DFT results

the study of a defect (r²SCAN, against HSE06's band edges) predicts that a H_i center in YCuSe2 (space group P21/c, #14) has an energy of formation of the defect with the Fermi energy at the gap centre, in the growth limit that favours it of 1.80 eV and a ΔE_form(H_i, q = +1, EF = E_VBM) for a H2 gas reservoir of 1.06 eV.